{"formula": "first activated complex formed as H₃PO₄ splits the germanium–oxygen bond of Ge(OH)₃-OGe(OH)₃ (a cluster mimicking GeO₂) in aqueous solution", "case": "2 further explicit waters, etchant at 1 mol/L, associative path; at this point: Ge-O forms", "xc": "B3LYP-D4/C-PCM", "Ge–O_LG distance (LG: leaving group) [Å]": 1.792, "modulus of the imaginary frequency ω_i [1/cm]": 65, "length of the forming Ge–O bond [Å]": 2.567, "forming bond–leaving group bond angle [°]": 79}
{"formula": "the first intermediate in the aqueous cleavage of the Ge-O bond of Ge(OGeH3)2(OH)-OGeH3 (a cluster model of GeO2) by HCl", "case": "3 further explicit waters, etchant at 1 mol/L, its parts already together, associative path; at this point: adduct", "xc": "B3LYP-D4/C-PCM", "Ge–O_LG distance (LG: leaving group) [Å]": 1.783, "interatomic distance between Ge and Cl in the new bond [Å]": 2.357, "angle between the newly formed bond and the leaving-group bond [°]": 92}
{"formula": "the third transition state in the aqueous cleavage of the Ge-O bond of Ge(OH)3-OGe(OH)3 (a cluster model of GeO2) by acid hydrolysis with H3O⁺", "case": "4 further explicit waters, etchant at 1 mol/L, associative path; at this point: H transfer", "xc": "B3LYP-D4/C-PCM", "Ge–O_LG distance (LG: leaving group) [Å]": 2.025, "modulus of the imaginary frequency ω_i [1/cm]": 456}
{"formula": "fourth transition state in the aqueous cleavage of the Ge-O bond of Ge(OH)3-OH by water", "case": "3 further explicit waters, in pure water, associative path; at this point: Ge-O breaks", "xc": "B3LYP-D4/C-PCM", "Ge–O_LG distance (LG: leaving group) [Å]": 2.480, "modulus of the imaginary frequency ω_i [1/cm]": 30}
{"formula": "transition state for hydrolysis of the Ge-O bond of the Ge(SiH₃)₃-OH cluster model of SiGe in water", "case": "3 further explicit waters, in pure water, direct path with no adduct; at this point: Ge-O forms, Ge-O breaks and 4 H transfers", "xc": "B3LYP-D4/C-PCM", "Ge–O_LG distance (LG: leaving group) [Å]": 2.301, "modulus of the imaginary frequency ω_i [1/cm]": 203, "length of the forming Ge–O bond [Å]": 2.152, "forming bond–leaving group bond angle [°]": 170}
{"formula": "second transition state in the aqueous cleavage of the Ge-O bond of Ge(OH)3-OSiH3 (a cluster model of SiGe's oxide) by HF2⁻", "case": "1 further explicit water, etchant at 1 mol/L, associative path; at this point: Ge-O breaks and H transfer", "xc": "B3LYP-D4/C-PCM", "Ge–O_LG distance (LG: leaving group) [Å]": 2.081, "modulus of the imaginary frequency ω_i [1/cm]": 147}
{"formula": "the second transition state in the aqueous cleavage of the Ge-O bond of Ge(GeH3)(OH)2-OGeH3 (a cluster model of germanium's native oxide) by HF", "case": "3 further explicit waters, etchant at 1 mol/L, associative path; at this point: 2 H transfers", "xc": "B3LYP-D4/C-PCM", "Ge–O_LG distance (LG: leaving group) [Å]": 1.818, "modulus of the imaginary frequency ω_i [1/cm]": 626}